{"compound": "rutile-type iron(II) fluoride", "system": "ε_[001] = -0.5%, uniaxial", "method": "GGA-PBE", "largest on-site spin moment [μB]": 3.602, "total energy per atom referenced to zero strain [meV per atom]": 0.109, "uniaxial stress (+ tensile, − compressive) [GPa]": -0.446, "measured": "unstrained FeF2 (P42/mnm): ordered moment 4 μB (for Fe, 23 K)"}